{"compound": "LiVHP2O8", "space_group": "P21", "method": "r²SCAN+U", "electron mass parallel to the b-axis [m0]": 3.1, "effective mass of conduction electrons along a direction inclined 7° to the reciprocal lattice vector a* [m0]": 3.6, "me* (7° from [001]) [m0]": 7.7}